Simulation summary

1. NbCuGa (Amm2, #38), (001) slab: the study of adsorption in HSE06 (starting from r²SCAN's structures) (remark: on one of two sides that nearly tie) HSE06 adsorption energy of S -2.513 eV
2. Pt4Cu3Al (I4/mmm, #139), (114) slab: the study of adsorption in HSE06 (starting from r²SCAN's structures) HSE06 adsorption energy of S -1.244 eV
3. SrCu2Al3 (P6/mmm, #191), (10-10) slab: the study of adsorption in HSE06 (starting from r²SCAN's structures) HSE06 adsorption energy of S -2.226 eV
4. GeTe2 (I-42d, #122), (100) slab: the study of adsorption in HSE06 (starting from r²SCAN+rVV10's structures) HSE06 adsorption energy of S 0.27 eV
5. In2ZrSe3 (P21/m, #11), (100) slab: the study of adsorption in HSE06 (starting from r²SCAN+rVV10's structures) HSE06 adsorption energy of S 0.26 eV
6. NbRh3Al2 (P-3m1), (0001) surface: the study of adsorption in HSE06 (starting from r²SCAN's structures) HSE06 adsorption energy of S -0.945 eV
7. Cu11Ag9 (Cm, #8), (20-1) slab: the study of adsorption in HSE06 (starting from r²SCAN's structures) (remark: on one of two sides that nearly tie) HSE06 adsorption energy of S -1.126 eV
8. SrPdIn (Pnma, #62), (010) slab: the study of adsorption in HSE06 (starting from r²SCAN's structures) HSE06 adsorption energy of S -1.987 eV
9. Cu2ZnGeTe4 (I-42m, #121), (001) slab: the study of adsorption in HSE06 (starting from r²SCAN's structures) HSE06 adsorption energy of S 0.89 eV
10. Cu21Ag19 (P1, #1), (001) slab: the study of adsorption in HSE06 (starting from r²SCAN's structures) (remark: on one of two sides that nearly tie) HSE06 adsorption energy of S -0.965 eV
11. NdCu2Ga2 (I4/mmm, #139), (112) slab: the study of adsorption in HSE06 (starting from r²SCAN's structures) HSE06 adsorption energy of S -1.74 eV
12. Cu7Al (Fm-3m), (111) surface: the study of adsorption in HSE06 (starting from r²SCAN's structures) HSE06 adsorption energy of S -0.973 eV